At the DFT (r2SCAN) level, NiAs-type CuSn (#194) (+1% biaxial strain in the (0001) plane) shows a strain perpendicular to the (0001) plane of -0.637 %. At the DFT (r2SCAN) level, 2H-SiGe (-1.2% biaxial strain in the (0001) plane) shows a strain perpendicular to the (0001) plane of 0.323 %.